Computed values

Pt substituting for Al (site 4 of 5) in TiAl3 [I4/mmm] (4.17% Pt) was studied in mBEEF, where its electronic DOS in a window of about ±0.4 eV centered on the Fermi energy equals 0.443 states/eV per atom.
La3CuN3 [P4/mmm] was studied in HISS, where its electronic DOS in a window of about ±0.4 eV centered on the Fermi energy equals 0.182 states/eV per atom.
A neutral Al-on-Rh antisite in AlZn₂Rh₄Ti [P4/mmm] (supercell of 32 atoms) was studied in r2SCAN+rVV10+SOC, where its electronic DOS in a window of about ±0.4 eV centered on the Fermi energy equals 0.270 states/eV per atom.
Within DFT (LDA), cubic Laves phase Co₂Y is found to have an electronic DOS in a window of about ±0.4 eV centered on the Fermi energy of 1.376 states/eV per atom, a spin polarization around the Fermi energy of -44.26 % and a largest local magnetic moment (spin contribution) of 0.930 μB.
Pb substituting for Ga in LaCu2Ga3 [P6/mmm] (1 in 18) was studied in vdW-DF-cx, where its electronic DOS in a window of about ±0.4 eV centered on the Fermi energy equals 0.339 states/eV per atom.
Within DFT (PBEsol), the neutral C interstitial in La₂H₅ [I4₁/amd] (supercell of 28 atoms) is found to have an electronic DOS in a window of about ±0.4 eV centered on the Fermi energy of 0.062 states/eV per atom.
Within SCAN, a Ru substitutional on Ir in Al₆IrSi₂ [P31m] (1/6 substitution) (remark: doubtful) is found to have an electronic DOS in a window of about ±0.4 eV centered on the Fermi energy of 0.254 states/eV per atom.
A Ba substitutional on La (14-fold site) in Ir₂La₃ [R3̄] (1/18 substitution) was studied in DFT (PBEsol), where its electronic DOS in a window of about ±0.4 eV centered on the Fermi energy equals 0.764 states/eV per atom.
A Pb substitutional on Rh in CsCl-type InRh [Pm3̄m] (1/16 substitution) was studied in BEEF-vdW, where its electronic DOS in a window of about ±0.4 eV centered on the Fermi energy equals 0.522 states/eV per atom.
A Ga substitutional on Al in AlY₂Mg [P4/mmm] (1/8 substitution) was studied in DFT (PBEsol), where its electronic DOS in a window of about ±0.4 eV centered on the Fermi energy equals 0.734 states/eV per atom.
Mo₃TiN₄ [P6₃/mmc] was studied in r2SCAN+D3(BJ), where its electronic DOS in a window of about ±0.4 eV centered on the Fermi energy equals 0.440 states/eV per atom.
Within DFT (LDA), Zr3CuAl3Ge2 [P-62m] is found to have an electronic DOS in a window of about ±0.4 eV centered on the Fermi energy of 0.382 states/eV per atom.